Computed values

* diamond-cubic Ge (space group Fd-3m), Co(Ge) center, at the measured lattice, charge 0, spin 1/2, about C3v symmetry, nucleus: Co with 4 Ge at 2.35 to 2.38 Å, part of the defect and with the most spin: PBEsol on HSE06 geometries (remark: another electronic state than HSE06's; may be spin-contaminated) atomic spin population (Voronoi partitioning) 0.920 electrons
* HfZrO4 (space group Pc), Al on Hf's site next to N on O's site, polar orthorhombic phase, Hf and Zr in alternate (001) planes, charge -1, spin 1/2, on the O site with 2 Hf and 1 Zr at a mean 2.11 Å, about C1 symmetry, nucleus: O with 1 Al at 1.99 Å, 1 Hf at 2.01 Å and 1 Zr at 2.14 Å, 2.64 Å from the atom with the most spin: r2SCAN on HSE06 geometries (remark: this charge is never the stable one) atomic spin population (Voronoi partitioning) 0.028 electrons
* wurtzite ZnO (space group P63mc), Ag on Zn's site next to Ga on Zn's site, charge +1, spin 1/2, about C1 symmetry, nucleus: Ag with 4 O at 2.08 to 2.43 Å, part of the defect and with the most spin: HSE06 atomic spin population (Voronoi partitioning) 0.443 electrons, atomic s spin population ρ_s (PAW sphere) -0.003 electrons, l = 1 component of the spin population in the atom's PAW sphere 0.004 electrons, atomic d spin population ρ_d (PAW sphere) 0.427 electrons
* zinc-blende GaAs, (Ga(As) + As(Ga)) complex, charge +1, spin 1/2, about Cs symmetry, nucleus: As with 4 Ga at 2.45 to 2.46 Å, 8.0 Å from the atom with the most spin, mean of 2 alike: HSE06 (remark: probably depends on the cell's size; sensitive to the k-mesh) atomic spin population (Voronoi partitioning) 0.022 electrons, atomic s spin population ρ_s (PAW sphere) 0.001 electrons, l = 1 component of the spin population in the atom's PAW sphere 0.013 electrons
* alpha-quartz SiO2 (space group P3221), F on O's site next to Zr on Si's site, charge 0, spin 1/2, about C1 symmetry, nucleus: Zr with 3 O at 1.92 to 1.95 Å and 1 F at 2.24 Å, part of the defect and with the most spin: PBEsol on HSE06 geometries (remark: this charge is never the stable one) atomic spin population (Voronoi partitioning) 0.452 electrons
* orthorhombic HfO2 (space group Pca21), (V(O) + Ti(Hf)) complex, charge -1, spin 1/2, on the O site with 4 Hf at a mean 2.18 Å, about C1 symmetry, nucleus: Hf with 7 O at 2.03 to 2.25 Å, 3.91 Å from the atom with the most spin: HSE06 (remark: the electron may be partly the host's own) atomic spin population (Voronoi partitioning) 0.003 electrons, atomic d spin population ρ_d (PAW sphere) 0.003 electrons
* m-ZrO2, (N(O) + C(O)) complex, charge 0, spin 1/2, on the O site with 4 Zr at a mean 2.21 Å and the O site with 3 Zr at a mean 2.09 Å, about C1 symmetry, nucleus: C with 1 N at 1.41 Å and 4 Zr at 2.13 to 2.46 Å, part of the defect, 1.41 Å from the atom with the most spin: r2SCAN on HSE06 geometries (remark: this charge is never the stable one) atomic spin population (Voronoi partitioning) 0.354 electrons
* sapphire (Al2O3), Sc(Al) center, charge +1, spin 1/2, about C1 symmetry, nucleus: Sc with 6 O at 1.98 to 2.12 Å, part of the defect, 4.29 Å from the atom with the most spin: PBEsol on HSE06 geometries atomic spin population (Voronoi partitioning) 0.002 electrons
* beta-Si3N4 (space group P63/m), Al on Si's site next to Hf on Si's site, charge 0, spin 1/2, about Cs symmetry, nucleus: Si with 4 N at 1.69 to 1.76 Å, 3.63 Å from the atom with the most spin, mean of 2 alike: DD-PBE0 on HSE06 geometries atomic spin population (Voronoi partitioning) 0.000 electrons
* wurtzite AlN, (V(N) + Si(Al)) complex, charge -3, spin 1/2, about Cs symmetry, nucleus: N with 3 Al at 1.80 to 1.82 Å, 2.66 Å from the atom with the most spin, mean of 2 alike: r2SCAN on HSE06 geometries atomic spin population (Voronoi partitioning) 0.097 electrons
* diamond cubic Si (space group Fd-3m), S on Si's site next to interstitial H, charge 0, spin 1/2, about C3v symmetry, nucleus: Si with 4 Si at 2.36 to 2.37 Å, 5.91 Å from the atom with the most spin, mean of 6 alike: DD-PBE0 on HSE06 geometries (remark: the cell is far too small for this state) atomic spin population (Voronoi partitioning) 0.009 electrons
* zircon (ZrSiO4), P(Si) center, charge -2, spin 1/2, about C1 symmetry, nucleus: P with 3 O at 1.65 to 1.83 Å and 1 Si at 2.45 Å, part of the defect and with the most spin: r2SCAN on HSE06 geometries (remark: this charge is never the stable one) atomic spin population (Voronoi partitioning) 0.476 electrons